Calculated properties

When Rh6Mn5As [Immm] is calculated with DFT-r2SCAN, the bare plasma frequency ωpl is 3.34 eV, the root-mean-square Fermi velocity is 3.44 ×10⁵ m/s, the bulk resistivity × electron mean free path is 17.1 ×10⁻¹⁶ Ω m², the minimum plasma energy ħω_p is 2.83 eV, the maximum Drude plasma frequency is 3.62 eV and the resistivity × MFP along the best axis is 15.4 ×10⁻¹⁶ Ω m².